DFT results

PET-OMat-S (machine-learned potential) run on NiRuSi₄ (No. 166) finished: shear modulus (Hill average) = 31.95 GPa, Young's modulus (Hill average) = 89.50 GPa, elastic constant C11 = 185.2 GPa, elastic constant C12 = 132.1 GPa, elastic constant C13 = 123.9 GPa, elastic constant C33 = 226.4 GPa
SevenNet-l3i5 (machine-learned potential) run on Mg2TiGeO6 (R3) finished: shear modulus (Hill average) = 79.64 GPa, Young's modulus (Hill average) = 205.8 GPa, elastic constant C11 = 310.4 GPa, elastic constant C12 = 140.0 GPa, elastic constant C13 = 85.86 GPa, elastic constant C33 = 258.1 GPa
rigid-ion Morse (force field) run on BCT-ZnO finished: shear modulus (Hill average) = 29.06 GPa, Young's modulus (Hill average) = 81.45 GPa, elastic constant C11 = 141.8 GPa, elastic constant C12 = 121.4 GPa, elastic constant C13 = 132.7 GPa, elastic constant C33 = 236.0 GPa [lab value: ZnO (P63mc): Young's modulus = 123 GPa (298 K, isotropic average from single-crystal elastic constants); ZnO (wurtzite, P63mc): shear modulus = 45.55 GPa (single crystal, 293 K, Hill average from single-crystal constants, ultrasonic pulse)]
PET-OMat-S (machine-learned potential) run on AlCu₂Ag (No. 216) finished: shear modulus (Hill average) = 24.90 GPa, Young's modulus (Hill average) = 69.73 GPa, elastic constant C11 = 119.9 GPa, elastic constant C12 = 114.6 GPa, elastic constant C44 = 70.87 GPa, Poisson's ratio (Hill average) = 0.400
PET-OMat-S (machine-learned potential) run on HfVW (Imma) finished: shear modulus (Hill average) = 49.46 GPa, Young's modulus (Hill average) = 135.4 GPa, Poisson's ratio (Hill average) = 0.368, longitudinal speed of sound in a polycrystal = 4.238 km/s, transverse speed of sound in a polycrystal = 1.935 km/s, elastic Debye temperature = 251.0 K
SevenNet-l3i5 (machine-learned potential) run on AlTiN₂ (No. 115) finished: shear modulus (Hill average) = 68.34 GPa, Young's modulus (Hill average) = 184.4 GPa, elastic constant C11 = 318.9 GPa, elastic constant C12 = 111.8 GPa, elastic constant C13 = 172.0 GPa, elastic constant C33 = 282.7 GPa [lab value: Ti0.5Al0.5N (alloy): Young's modulus = 450 GPa (film, sputtered coating, approximate value, residual stress -1.5 GPa)]
PET-OMat-S (machine-learned potential) run on InScYN₃ (No. 44) finished: shear modulus (Hill average) = 93.89 GPa, Young's modulus (Hill average) = 235.9 GPa, Poisson's ratio (Hill average) = 0.256, longitudinal speed of sound in a polycrystal = 6.839 km/s, transverse speed of sound in a polycrystal = 3.915 km/s, elastic Debye temperature = 548.9 K
GFN1-xTB (tight binding) run on AlAs finished: shear modulus (Hill average) = 27.50 GPa, Young's modulus (Hill average) = 72.47 GPa, elastic constant C11 = 89.19 GPa, elastic constant C12 = 54.79 GPa, elastic constant C44 = 37.67 GPa [lab value: shear modulus = 42.4 GPa, Young's modulus = 116 GPa, C11 = 119.9 GPa (zincblende), C12 = 57 GPa, C44 = 59.5 GPa (zinc blende, 300 K)]
PBE+D3(BJ) run on BiSbS₃ (No. 11) finished: shear modulus (Hill average) = 21.12 GPa, Young's modulus (Hill average) = 52.16 GPa, Poisson's ratio (Hill average) = 0.235
PET-OMat-S (machine-learned potential) run on PbFe₂CaO₆ (No. 123) finished: shear modulus (Hill average) = 76.20 GPa, Young's modulus (Hill average) = 191.8 GPa, elastic constant C11 = 224.1 GPa, elastic constant C12 = 86.06 GPa, elastic constant C13 = 87.40 GPa, elastic constant C33 = 221.3 GPa
SevenNet-0 (machine-learned potential) run on FeVO4 (Cmmm) finished: shear modulus (Hill average) = 60.47 GPa, Young's modulus (Hill average) = 158.9 GPa
GFN1-xTB (tight binding) run on Al₃Ga₂P₄As (No. 160) finished: shear modulus (Hill average) = 36.31 GPa, Young's modulus (Hill average) = 92.14 GPa, elastic constant C11 = 122.4 GPa, elastic constant C12 = 43.39 GPa, elastic constant C13 = 34.30 GPa, elastic constant C33 = 129.0 GPa
DFT-PBE run on Al₂PN (No. 160) (remark: doubtful) finished: shear modulus (Hill average) = 46.58 GPa, Young's modulus (Hill average) = 122.6 GPa, elastic constant C11 = 167.4 GPa, elastic constant C12 = 87.16 GPa, elastic constant C13 = 56.38 GPa, elastic constant C33 = 273.1 GPa
SevenNet-l3i5 (machine-learned potential) run on B2 FeCo (No. 221) finished: shear modulus (Hill average) = 35.95 GPa, Young's modulus (Hill average) = 91.58 GPa, elastic constant C11 = 75.96 GPa, elastic constant C12 = 63.28 GPa, elastic constant C44 = 91.67 GPa, Poisson's ratio (Hill average) = 0.274
SevenNet-l3i5+D3(BJ) (machine-learned potential) run on TiSiO4 (Cmmm) finished: shear modulus (Hill average) = 136.2 GPa, Young's modulus (Hill average) = 342.2 GPa, Poisson's ratio (Hill average) = 0.256, longitudinal speed of sound in a polycrystal = 9.912 km/s, transverse speed of sound in a polycrystal = 5.675 km/s, elastic Debye temperature = 897.1 K
PET-OMAD-S (machine-learned potential) run on Zn₃Mg₂S₄Se (No. 160) finished: shear modulus (Hill average) = 23.86 GPa, Young's modulus (Hill average) = 63.70 GPa, elastic constant C11 = 104.5 GPa, elastic constant C12 = 47.23 GPa, elastic constant C13 = 40.71 GPa, elastic constant C33 = 112.9 GPa
DFT-PBEsol run on ordered Ga₀.₅Al₀.₅As (No. 115) finished: shear modulus (Hill average) = 41.26 GPa, Young's modulus (Hill average) = 103.7 GPa
WC run on Cu (remark: doubtful) finished: shear modulus (Hill average) = 58.61 GPa, Young's modulus (Hill average) = 158.6 GPa, elastic constant C11 = 219.6 GPa, elastic constant C12 = 159.0 GPa, elastic constant C44 = 90.97 GPa, Poisson's ratio (Hill average) = 0.352 [lab value: shear modulus = 46.4 GPa (annealed), Young's modulus = 130 GPa (soft), C11 = 169 GPa (fcc), C12 = 121 GPa (fcc, single crystal), C44 = 75.3 GPa (fcc), Poisson's ratio = 0.34 (fcc, 298 K)]
MACE-MPA-0 (machine-learned potential) run on ScZr₃ (No. 221) finished: shear modulus (Hill average) = 31.86 GPa, Young's modulus (Hill average) = 83.30 GPa, elastic constant C11 = 91.35 GPa, elastic constant C12 = 62.30 GPa, elastic constant C44 = 53.52 GPa, Poisson's ratio (Hill average) = 0.307
DFT-PBEsol run on PtRb₂H₆ (No. 225) finished: shear modulus (Hill average) = 7.52 GPa, Young's modulus (Hill average) = 19.48 GPa, elastic constant C11 = 25.65 GPa, elastic constant C12 = 10.89 GPa, elastic constant C44 = 7.62 GPa
PBE+D3(BJ) run on BiPSeTe₂ (No. 160) finished: shear modulus (Hill average) = 29.12 GPa, Young's modulus (Hill average) = 71.34 GPa, elastic constant C11 = 96.88 GPa, elastic constant C12 = 19.62 GPa, elastic constant C13 = 29.02 GPa, elastic constant C33 = 52.09 GPa
MACE-MPA-0 (machine-learned potential) run on Cd5OSe4 (I4/mmm) finished: shear modulus (Hill average) = 25.43 GPa, Young's modulus (Hill average) = 66.14 GPa, elastic constant C11 = 97.12 GPa, elastic constant C12 = 42.67 GPa, elastic constant C13 = 35.98 GPa, elastic constant C33 = 78.02 GPa
PET-MAD-S 1.6 (machine-learned potential) run on MgGeN₂ (No. 156) finished: shear modulus (Hill average) = 83.83 GPa, Young's modulus (Hill average) = 208.8 GPa, elastic constant C11 = 261.8 GPa, elastic constant C12 = 90.09 GPa, elastic constant C13 = 54.36 GPa, elastic constant C33 = 310.0 GPa
MACE-MPA-0 (machine-learned potential) run on Ga₂V (No. 180) finished: shear modulus (Hill average) = 43.33 GPa, Young's modulus (Hill average) = 116.3 GPa, elastic constant C11 = 199.7 GPa, elastic constant C12 = 91.04 GPa, elastic constant C13 = 69.15 GPa, elastic constant C33 = 252.7 GPa